Simulation summary

1. amorphous InGaZnO4 of low density (5.53 g/cm³), O atom (neighbours In at 2.04 Å (which has 5 O), In at 2.10 Å (5 O), In at 2.11 Å (6 O)), defect-free, quenched sample 2, 1 eV broadening, energy scale calibrated to ZnO's measured peak: r2SCAN with a full core hole (remark: such values missed their lab check; a learned potential made the glass) O K-edge absorption onset at a cross section of 0.25 Mb 531.45 eV, O K-edge XAS centroid (528–548 eV) 538.24 eV, 1st peak energy in O K-XANES (of 3 peaks) 533.2 eV, energy of the 2nd of 3 maxima in the oxygen K-edge X-ray absorption spectrum 536.3 eV, O K-edge absorption peak energy (3rd of 3 peaks) 539.6 eV
2. H/Si(001)-(2×1) with ε∥ = −3.0%, reaction H* + H* → H2(g) (recombinative desorption) at neighbouring atoms of two dimers in one row (Si-H and Si-H), 2.22 nm² cell: transition-state theory on r2SCAN+rVV10 (remark: this method missed its lab check on barriers) log k (base 10, s⁻¹), 400 °C -3.0, log k (base 10, s⁻¹), 600 °C 1.0, log k (base 10, s⁻¹), 800 °C 3.6, log k (base 10, s⁻¹), 1000 °C 5.3
3. a free-standing (001) film of 10 cation layers cut from rutile (P42/mnm) TiO2, 2×2 cell, with 2 H2O taken up on each face per 84 Å² cell: r2SCAN+rVV10 (remark: not checked against measurements) mean cation–anion bond length in cation layer 1 (numbered from the surface, average of the two faces) 1.848 angstrom, mean cation–anion bond length in cation layer 2 (numbered from the surface, average of the two faces) 1.886 angstrom, mean cation–anion bond length in cation layer 3 (numbered from the surface, average of the two faces) 1.938 angstrom, mean cation–anion bond length in cation layer 4 (numbered from the surface, average of the two faces) 1.942 angstrom, mean cation–anion bond length in cation layer 5 (numbered from the surface, average of the two faces) 1.947 angstrom
4. amorphous SiO2 with 4.1 OH per nm², carrying the product of O-H* + RuCpEt(CO)2 → O-Ru(C5H5)(CO)2* + C2H6, reaction Ru(C5H5)(CO)2* + H2 → RuH(CO)2* + CpH, 1.45 nm² cell: HSE06-D3(BJ)//r2SCAN+rVV10 (remark: not checked against measurements; one patch of a glass that a learned potential made; the precursor's own reaction is doubtful; the slab has a lower form) reaction barrier from the adsorbed state 1.91 eV, TS energy relative to separated reactants 1.80 eV, ΔEr for non-interacting reactants going to non-interacting products 1.26 eV
5. W (space group Im-3m, no. 229), freestanding 0.67-nm-thick (110)-oriented thin film, 3 atomic layers, with 7 Cl atoms/nm² adsorbed in an ordered layer on the top face: RPBE on rescaled r2SCAN geometries (remark: not checked against measurements; the adsorbed atoms are so close that they probably repel and overlap) adsorption energy per Cl atom relative to ½ Cl2 (negative = bound, no ZPE) -2.15 eV
6. reaction Ta((CH3)3CN)(N(CH3)2)2* → Ta((CH3)3CN)(N(CH3)2)* + N(CH3)2* on Al-terminated Al3Ta(110): RPBE//rev-vdW-DF2 activation energy from the adsorbed reactant 0.74 eV
7. Cu(P(CH3)3)Cp adsorbed on Al-terminated θ-CuAl2(001): optB88-vdW//rev-vdW-DF2 (remark: the same calculation in rev-vdW-DF2 missed its lab check) formation energy (against Cu(P(CH3)3)Cp(g)) -1.93 eV, E_form using solid Cu and CH4, PH3 and H2 gases as references 5.76 eV
8. WSi2 (space group I4/mmm, no. 139), B bound to the Si vacancy, B next to 5 Si and 5 W, including the vacancy's formation, B taken from B2H6 with release of H2, removed Si referred to the pure element: r2SCAN+rVV10 on rescaled r2SCAN geometries (remark: not checked against measurements; vacancy energies converge slowly with the cell's size in this crystal) solution energy without ZPE correction 1.51 eV, dissolution energy with r2SCAN zero-point correction 1.13 eV
9. bare molybdenum(110), reaction MoO2Cl2 → MoO2Cl* + Cl* at a full inhibitor layer of pyrrole (bound by pyrrole → C4H4N* + ½ H2; 4.6 per nm²), less one molecule per cell,, 1.54 nm² cell: optB88-vdW//r2SCAN+rVV10 (remark: not checked against measurements; the inhibitors move aside, over an unknown barrier) ΔEr for forming the adsorbed products from the non-interacting reactants -2.12 eV
10. ordered Hf0.5Zr0.5O2 (space group Pc, no. 7), oxygen–zirconium divacancy (VO–VZr), polar orthorhombic phase, Hf and Zr in alternate (001) planes, charge -3, spin 1/2, on the O site with 1 Hf and 2 Zr at a mean 2.11 Å, about C1 symmetry, nucleus: Hf with 6 O at 2.02 to 2.22 Å, 3.53 Å from the atom with the most spin: DD-PBE0 on HSE06 geometries Voronoi spin population of the atom 0.287 electrons
11. gaseous dimethoxydimethylsilane (SiMe2(OMe)2), C atom (bonded to 3 H and O; one of 2 alike), isolated molecule: r2SCAN+rVV10 d_min(C–H) 1.09 angstrom, largest bonded C–H distance 1.10 angstrom, C-O bond distance 1.42 angstrom
12. Ru(0001) with a quarter monolayer of atomic oxygen adsorbed at hcp hollows in a (2×2) arrangement, C atom (bonded to H and 2 C, and to Ru of the surface; C-C 1.42 to 1.46 Å, C-surface Ru 2.36 Å) of intact adsorbed thiophene, coverage 0.99 per nm²: PBEsol ΔSCF on r2SCAN+rVV10 geometries (remark: not checked against measurements; partly dissociated, with a bond stretched by over 18%; a bond of the surface opens) core-level C 1s binding-energy shift (relative to C bonded to H and 2 C in gaseous thiophene, after adding the adsorbate-free surface's work function) -0.67 eV